Q: What does HSE06 on r2SCAN geometries give for an O atom (bonded to 1 In and 3 Zn; 2.98 Å from the defect) at an O vacancy (charge +2; the missing O was bonded to 4 In; nearest metals In at 2.3 Å, In at 2.5 Å, In at 2.7 Å, In at 2.8 Å and Zn at 3.1 Å) in non-crystalline In-Zn oxide of metal composition In:Zn = 1:1 (remark: such values missed their lab check; a learned potential made the glass; includes a lasting rearrangement of the glass)?
A: The quadrupole coupling C_Q of ¹⁷O is -2.35 MHz.

Q: What does HSE06 on r2SCAN geometries give for the recoil ejection of As from the surface of bare In0.5Ga0.5As(110) (kick along the outward normal to the As atom, which has 2 As-Ga and 1 As-In bonds to the surface and lies 0.18 Å below the highest atom, 1.46 nm² cell at 0 K) (remark: not checked against measurements)?
A: The frozen-atom removal energy (to take neutral As far away with every atom frozen) is 5.45 eV.